DFT results

Compound  Symmetry  Case  Method  Remark  Result
Mn-Pd compound Mn3Pd  P-6m2, no. 187  -  PBEsol  doubtful  DOS near E_F (about ±0.2 eV) 1.336 states/eV per atom; avg. Fermi velocity v_F 2.434 10⁵ m/s; spin polarization ratio near the Fermi energy 7.45 %; maximum local spin moment 0.960 μB
Ni2AlSe2  I4/mmm  on the lattice of Ni2TlSe2  PBE  -  DOS near E_F (about ±0.2 eV) 1.013 states/eV per atom; direction-averaged Drude plasma frequency 3.799 eV; bare in-plane plasma frequency ω_p,ab 4.216 eV; c-axis Drude plasma frequency 2.783 eV; product of resistivity and electron mean free path, averaged over directions 12.17 10⁻¹⁶ Ω m²; basal-plane resistivity scaling figure of merit (ρ_0λ) 10.07 10⁻¹⁶ Ω m²
HfNiPb5  P4/mmm  -  PBE  -  DOS near E_F (about ±0.2 eV) 0.661 states/eV per atom
GeGa2Te4  R-3m  +0.8% biaxial strain in the (0001) plane  rev-vdW-DF2  -  DOS near E_F (about ±0.2 eV) 0.414 states/eV per atom; mean biaxial stress (tension positive) 0.597 GPa
Ba-In-Bi compound Ba2InBi  Amm2, no. 38  strained +2.4% in shear between [100] and [001]  PBE  -  DOS near E_F (about ±0.2 eV) 0.641 states/eV per atom; avg. Fermi velocity v_F 3.075 10⁵ m/s; E(ε) − E(0) 0.772 meV per atom; τ_shear 0.246 GPa
Au2PdSn2Sb  P-4m2  -  PBEsol  -  DOS near E_F (about ±0.2 eV) 0.431 states/eV per atom
Si7C  P3m1, no. 156  -  LDA  -  DOS near E_F (about ±0.2 eV) 0.094 states/eV per atom
TiPt3Si4 (titanium platinum silicide)  Pm, no. 6  (001) in-plane biaxial strain of -1.5%  PBEsol  doubtful: the average over energy may be far from the value at the Fermi level itself, and can even change the other way  DOS near E_F (about ±0.2 eV) 0.567 states/eV per atom
Ti5Al2C3 MAX phase  -  -3% biaxial strain in (0001), no Poisson relaxation  LDA  -  DOS near E_F (about ±0.2 eV) 0.356 states/eV per atom
AuAlSSe  Pmn2_1, no. 31  -  r2SCAN  -  DOS near E_F (about ±0.2 eV) 0.174 states/eV per atom
Ge2Si  I4/mmm, no. 139  -  r2SCAN  -  DOS near E_F (about ±0.2 eV) 0.389 states/eV per atom; avg. Fermi velocity v_F 11.67 10⁵ m/s; total energy with respect to the Pm structure 604.7 meV per atom
Fe-Co compound FeCo5  Cm, no. 8  strained +5.4% in shear between [001] and [010]  PBEsol  -  DOS near E_F (about ±0.2 eV) 0.950 states/eV per atom; spin polarization ratio near the Fermi energy -53.48 %; maximum local spin moment 2.411 μB; E(ε) − E(0) 8.084 meV per atom; τ_shear 4.454 GPa
Hf-V compound Hf2V  P-3m1, no. 164  (0001) in-plane biaxial strain of -2%  PBE  -  DOS near E_F (about ±0.2 eV) 1.067 states/eV per atom; E(ε) − E(0) 10.18 meV per atom; mean biaxial stress (tension positive) -4.181 GPa
TiPt2PdSi4 (titanium platinum palladium silicide)  Pm, no. 6  -4.5% biaxial strain in (001), no Poisson relaxation  AM05  -  DOS near E_F (about ±0.2 eV) 0.547 states/eV per atom
Cd3Se2Te  P-3m1, no. 164  -  PBEsol  -  DOS near E_F (about ±0.2 eV) 0.248 states/eV per atom
HfZrV2Si4 (hafnium zirconium vanadium silicide)  Pmm2, no. 25  at 5 gigapascals  PBEsol  -  DOS near E_F (about ±0.2 eV) 0.493 states/eV per atom
RuNbS4  P-6m2  -  PBE  -  DOS near E_F (about ±0.2 eV) 0.776 states/eV per atom
Ta2CN  P3m1, no. 156  (0001) in-plane biaxial strain of -2%  r2SCAN+D3(BJ)-ATM  -  DOS near E_F (about ±0.2 eV) 0.517 states/eV per atom; avg. Fermi velocity v_F 3.849 10⁵ m/s; E(ε) − E(0) 10.53 meV per atom; mean biaxial stress (tension positive) -6.400 GPa
PdNi3Sn2Si2 (palladium nickel tin silicide)  Pm, no. 6  (001) in-plane biaxial strain of -1%  PBEsol  -  DOS near E_F (about ±0.2 eV) 0.453 states/eV per atom; E(ε) − E(0) 1.553 meV per atom; mean biaxial stress (tension positive) -1.591 GPa
LuPdIn  P-62m  -2% biaxial strain in the (0001) plane  PBE  -  DOS near E_F (about ±0.2 eV) 0.634 states/eV per atom
Mn3InC (manganese indium carbide)  Pm-3m, no. 221  fixed Ti3InC cell  PBEsol  -  DOS near E_F (about ±0.2 eV) 0.713 states/eV per atom; spin polarization ratio near the Fermi energy -39.45 %; maximum local spin moment 3.171 μB; direction-averaged Drude plasma frequency 3.215 eV; product of resistivity and electron mean free path, averaged over directions 14.98 10⁻¹⁶ Ω m²
AlCu  P-1  +2% uniaxial strain along [001]  LDA  -  DOS near E_F (about ±0.2 eV) 0.221 states/eV per atom
Fe-Co-Ni compound Fe2CoNi  P4/mmm, no. 123  -  PBEsol  -  DOS near E_F (about ±0.2 eV) 1.179 states/eV per atom; avg. Fermi velocity v_F 2.328 10⁵ m/s; spin polarization ratio near the Fermi energy -75.99 %; maximum local spin moment 2.661 μB
Ni2GeSi  Pmn2_1, no. 31  uniaxial [100] strain of +1%  r2SCAN  -  DOS near E_F (about ±0.2 eV) 0.259 states/eV per atom